First-principles data

DLPNO-CCSD(T)/CBS//B3LYP-D4 plus ωB97M-V/SMD solvation run on water attack on cluster-modeled InAs (In(OH)2(H2O)-AsH2) with In-As bond rupture in aqueous solution, cluster-continuum, 1 added explicit waters, pure H2O, hydrolysis path (remark: this method missed its lab check; a structure keeps a stray imaginary mode; includes the metal's uptake of water; the metal may hold too few waters) finished: product-complex free energy at 25 °C, referenced to the free reactants = 54.5 kJ mol⁻¹
LC-ωPBE-D3(BJ)/SMD//B3LYP-D4 run on aqueous cleavage of the Si-B bond of Si(OH)3-BH3⁻ (a cluster model of boron-doped silicon) by F⁻, dissociative reaction path, 1 M etchant, 3 added explicit waters (remark: this method missed its lab check; continuum solvation is poor at so high a charge) finished: product-complex free energy at 25 °C, referenced to the free reactants = -55.3 kJ mol⁻¹